{"compound": "rhombohedral SnS₂ (stannic sulfide)", "space_group": "R3̄m", "system": "Ta substitutional on Sn (site 2 of 2), substituted fraction x = 1/12", "method": "LDA", "remark": "doubtful: the moment doesn't fit the electron count, so bands are partly filled on this k-mesh", "M_tot per cell [μB]": 0.556, "maximum site-projected spin moment [μB]": 0.141}
{"compound": "orthorhombic K₂BC₃N₃", "space_group": "Fdd2", "system": "Ge substitutional on N (5-fold site), substituted fraction x = 1/12", "method": "mTASK", "M_tot per cell [μB]": 1, "maximum site-projected spin moment [μB]": 0.360}
{"compound": "MgZn3S4", "space_group": "P3m1", "system": "Br substituting for S (site 7 of 8), 1 in 24", "method": "r²SCAN+D3(BJ)", "remark": "doubtful", "M_tot per cell [μB]": 0.000, "maximum site-projected spin moment [μB]": 0.000}
{"compound": "rhombohedral LaAlO3", "space_group": "R-3c", "system": "Ag substituting for Al, 1 in 8", "method": "r²SCAN", "M_tot per cell [μB]": 2, "maximum site-projected spin moment [μB]": 0.836}